First-principles data

* 2H-MoSe2 (space group P63/mmc), (0001) surface: r2SCAN+D4 ionization energy 5.30 eV
* Al4Ga3Ag2TlS12 (space group P21): r²SCAN calculated band gap 2.86 eV
* Co4Zn9 (space group I-43m): GGA-PBEsol mean linear thermal expansion at 300 K in the full quasi-harmonic approximation by PBEsol 16.0 10⁻⁶/K, share of the positive part of the expansion at 300 K that modes with a negative Grüneisen parameter cancel, by PBEsol 0.00 %
* MoNb3 (space group Fm-3m), spin-orbit: if heavy: isotropic Eliashberg theory in r2SCAN superconducting temperature by isotropic Eliashberg theory 6.7 K; vs observed: Nb0.75Mo0.25 (alloy, bcc, Im-3m): superconducting temperature 3.4 K
* Y2ZrIr (space group Pnma), wavelength: 633, thickness: 10: r2SCAN, from the optical spectrum plasma energy of the free electrons 2.20 eV
* Ta2ScS6 (space group P-31m): r2SCAN+rVV10 magnetic moment 0.00 μB per atom
* ZnSnP2O7 (space group P-1): r²SCAN lattice thermal conductivity along a at 300 K by the Boltzmann equation in r2SCAN 1.27 W/(m K), lattice thermal conductivity along b at 300 K by the Boltzmann equation in r2SCAN 1.97 W/(m K), lattice thermal conductivity along c at 300 K by the Boltzmann equation in r2SCAN 1.17 W/(m K), free path beyond which half of the heat is carried at 300 K by the Boltzmann equation in r2SCAN 9.8 nm, mean lattice thermal conductivity with one isotope of each element at 300 K by the Boltzmann equation in r2SCAN 1.49 W/(m K), share of the heat-carrying phonons' scattering that is by four-phonon collisions at 300 K by the Boltzmann equation in r2SCAN 25.9 %
* LiBe2BO4 (space group Pmn21): r²SCAN bulk modulus 199 GPa
* Ta3N2 (space group R-3c): r²SCAN formation energy -1.06 eV per atom
* BeZnSe2 (space group I-42d): Meep, on r2SCAN+rVV10 with the gap of HSE06 efficiency of a flat lens's zone at 532 nm 63 %
* CsK8Br (space group R3m): r²SCAN resistivity at 300 K of a square wire 8 nm wide in r2SCAN 20.8 μΩ cm
* MgGeN2 (magnesium germanium nitride) (space group Pca21): r2SCAN+rVV10 lattice thermal conductivity along a at 300 K by the Boltzmann equation in r2SCAN 48.75 W/(m K), lattice thermal conductivity along b at 300 K by the Boltzmann equation in r2SCAN 49.49 W/(m K), lattice thermal conductivity along c at 300 K by the Boltzmann equation in r2SCAN 45.23 W/(m K), free path beyond which half of the heat is carried at 300 K by the Boltzmann equation in r2SCAN 255.1 nm, mean lattice thermal conductivity with one isotope of each element at 300 K by the Boltzmann equation in r2SCAN 52.20 W/(m K), share of the heat-carrying phonons' scattering that is by four-phonon collisions at 300 K by the Boltzmann equation in r2SCAN 1.6 %
* Ti3MgLa2Ba2O12 (space group R-3m): Meep, on r2SCAN with the gap of HSE06 efficiency of a flat lens's zone at 532 nm 44 %
* NaMn2FeO6 (space group C2/m), (001) surface: r2SCAN+U (remark: may be polar) surface energy 0.90 J/m²
* Pt3ZnO7 (space group R-3): r²SCAN density 9.60 g/cm³, energy above competing phases 44 meV/atom, cohesive energy 4.26 eV/atom
* Ta3TiSr4O12 (space group P4/mmm), wavelength: 633, thickness: 10: r²SCAN contrast of the reflectance between polarisations at 633 nm 15 points, mean absorption of a small sphere in water from 400 to 700 nm 5.5 μm² per μm³, mean absorption of a small sphere in water from 700 to 1350 nm 51.6 μm² per μm³, mean ε2 of the transitions between bands from 800 to 2500 nm 8.1